Simulation summary

RuCo4Ni (Amm2, #38), (010) surface, 3.8 Å thin film by r2SCAN => mean density of states in a window of roughly ±0.2 eV centred on EF 0.849 states/eV per atom, spin polarization around the Fermi energy -60.86 %, maximum atom-resolved spin moment 2.215 Bohr magnetons
Hf6Fe5Ni (Immm, #71), (001) surface, 19.8 Å thin film by HSE06 => mean density of states in a window of roughly ±0.2 eV centred on EF 0.482 states/eV per atom
NbW2Mo (Immm), (010) surface, 4.5 Å film by MS0 => mean density of states in a window of roughly ±0.2 eV centred on EF 1.227 states/eV per atom
CeCoGe3 (I4mm, #107), (100) surface, 6.4 Å thin film by PBEsol => mean density of states in a window of roughly ±0.2 eV centred on EF 1.782 states/eV per atom, spin polarization around the Fermi energy 59.23 %, maximum atom-resolved spin moment 0.607 Bohr magnetons